Simulation summary

1. Si vacancy near the interface of SiO2 on Si(001) under 1.5% biaxial compression, d = 7.7 Å into Si from interface 1, 4 bonded Si neighbours: HSE06 (remark: one site in one model; this method missed its lab check) isotropic Si-29 hyperfine coupling constant of the atom with the largest spin density, charge state -1 -190.0 MHz